DFT results

Q: What does r²SCAN0 give for LaAuSb₂ (P4/nmm)?
A: The heat of formation is -0.98 eV per atom.

Q: What does r2SCAN give for monoclinic TlGaSe₂?
A: The heat of formation is -0.70 eV per atom.

Task: estimate the r²SCAN+D4 result for LaTe₃ (Cmcm).
Answer: heat of formation -1.25 eV per atom

Task: estimate the MS2 result for MgNi₃C (Pm3̄m).
Answer: heat of formation -0.01 eV per atom